{"compound": "amorphous InGaZnO4", "system": "H atom (neighbours Zn at 1.57 Å (which has 2 O), Zn at 1.82 Å (4 O); nearest O at 2.77 and 2.91 Å) at an O vacancy holding one H (charge +1; as H on metal; the missing O was bonded to 1 Ga and 2 Zn; nearest metals Zn at 1.8 Å, Zn at 2.6 Å, Ga at 3.5 Å, Zn at 3.6 Å and Zn at 3.6 Å)", "method": "HSE06 on r²SCAN geometries", "remark": "such values missed their lab check, which had only other elements; a learned potential made the glass; includes a lasting rearrangement of the glass", "C_Q (e²qQ/h) of ²H [MHz]": 0.071, "EFG tensor asymmetry": 0.37}